Computed values

According to r2SCAN+U, pseudobrookite magnesium dititanate has a net magnetic moment of 0.00 μB per atom.

At the r2SCAN+rVV10 level, Cu2HgSnTe2Se2 in C2 shows a net magnetic moment of 0.00 μB per atom.

According to r2SCAN+rVV10, RhSbS in P213 has a net magnetic moment of 0.00 μB per atom.

At the r²SCAN level, alpha-cristobalite GeO2 in P41212 shows a net magnetic moment of 0.00 μB per atom.

According to r²SCAN, Hf2ZrO in Cc has a net magnetic moment of 0.00 μB per atom.

At the r²SCAN level, CoGa3 in P42/mnm shows a net magnetic moment of 0.00 μB per atom.

According to r²SCAN, Sc4Os7Ge6 in Im-3m has a net magnetic moment of 0.07 μB per atom.

According to r²SCAN, CoSbAs in P21/c has a net magnetic moment of 0.00 μB per atom.